At the r2SCAN+rVV10//rev-vdW-DF2 level, CH₃NCH₂ on Al/Rh-terminated RhAl(110) (remark: the same calculation in rev-vdW-DF2 missed its lab check) shows an adsorption energy (negative if bound) of -1.48 eV and a formation energy (against CH4(g), NH3(g) and H2(g)) of 2.01 eV.